Compound  Space group  Case  Theory  Remark  Heat of formation [eV atom⁻¹]  experiment
Rb4HCl3  Imma  -  PET-OMat-S (machine-learned potential)  -  -1.60  -
PtPdTe2Se2  Pm  -  PBE  doubtful: it includes the strain energy of another functional's geometry  -0.33  -
SnSi6Ge7  C2  -  PBEsol  -  0.03  -
Nb3ZrC2N2  P-3m1  P-3m1 order with 12% unlike pairs  PBEsol  -  -1.05  -
MoTaSe4  Pm  -  LDA  doubtful: it includes the strain energy of another functional's geometry  -0.77  -
SbNbO4  Cmmm  -  PBE  doubtful: it includes the strain energy of another functional's geometry  -1.87  -
berlinite (AlPO4)  P3_221  -  SevenNet-l3i5 (machine-learned potential)  -  -2.66  formation enthalpy = -1733 kJ/mol, or -2.9936 eV/atom (hexagonal, 298 K)
SnO  Cmc2_1  -  r2SCAN  doubtful: it includes the strain energy of another functional's geometry  -1.24  SnO (tetragonal, P4/nmm): formation enthalpy = -286 kJ/mol
wurtzite GaP  -  -  WC  doubtful: it includes the strain energy of another functional's geometry  -0.40  GaP (sphalerite, F-43m): formation enthalpy = -24.4 kcal/mol (298 K, dissociation pressure)
OsNbLi2O6  R3  -  SevenNet-0 (machine-learned potential)  -  -1.92  -
Mg2C2O3Se3  C2  -  PBE  -  -0.96  -
Bi2TlIn  P3m1  -  r2SCAN  -  0.07  -